First-principles data

tetragonal Au4AgMg5 [P4/mmm] by DFT (r2SCAN) => n(Ag 4d) per atom summed over filled states 9.9, band center ε_4d − E_F of occupied Ag states -5.40 eV, n(Au 5d) per atom summed over filled states 9.8, band center ε_5d − E_F of occupied Au states -5.09 eV
NaYSi2O6 [C2/c] by DFT (r2SCAN) => r2SCAN gap without SOC 5.69 eV